Compound	Space group	Method	Result
Li2Ba2CeSe5	C2/m	HSE	calculated E_g 1.76 eV
AlTi2V2N3	P63/mmc, no. 194	r²SCAN	n(Al 3p) per atom summed over filled states 2.3; Al 3p-band center vs. E_F (occupied states) -3.54 eV; n(Ti 3d) per atom summed over filled states 2.5; Ti 3d-band center vs. E_F (occupied states) -4.37 eV; n(V 3d) per atom summed over filled states 3.8; V 3d-band center vs. E_F (occupied states) -2.51 eV